Calculated properties

formula & space group & functional & result \\
\hline
Nb$_4$FeSi & #124 & r²SCAN & largest spin moment within a sphere 1.86 μB \\
K$_2$LiVBr$_6$ & #12 & r²SCAN+U+rVV10 & largest spin moment within a sphere 1.84 μB \\
LaV(PO$_4$)$_2$ & #12 & r²SCAN+U & largest spin moment within a sphere 1.53 μB \\
La$_2$CuTi$_3$O$_{10}$ & #119 & r²SCAN+U & largest spin moment within a sphere 0.70 μB \\
TiV$_5$Pd$_2$ & #115 & r²SCAN & largest spin moment within a sphere 0.90 μB; mean spin splitting in the top 1 eV of filled states 0.016 eV; mean spin splitting in the bottom 1 eV of empty states 0.046 eV \\
RbNiI3 & P63/mmc & r²SCAN+U+rVV10 & largest spin moment within a sphere 1.53 μB; best other order less best altermagnet -5.6 meV per magnetic atom \\
CaCo$_4$Ga$_8$ & #139 & r²SCAN & largest spin moment within a sphere 1.15 μB; best other order less best altermagnet -9.7 meV per magnetic atom \\
hexavanadium tridecaoxide & #69 & r²SCAN+U & largest spin moment within a sphere 0.81 μB \\